Simulation summary

## V4Co4Si3Ge (space group P-43m)
B3PW91 results
remark: doubtful: it includes the strain energy of another functional's geometry
excess enthalpy over a mechanical mixture of F-43m VCoGe and F-43m VCoSi: 1.086 meV/atom